Computed values

When an O atom (bonded to 1 In, 1 Ga and 2 Zn at 1.90 to 2.22 Å) in amorphous InGaZnO4 with a low mass density of 4.75 g cm⁻³ (quenched, defect-free, sample ID 3) is calculated with r2SCAN (remark: such values missed their lab check; a learned potential made the glass), the nuclear quadrupole coupling constant C_Q of ¹⁷O is 1.99 MHz and the quadrupolar asymmetry parameter ηQ is 0.45.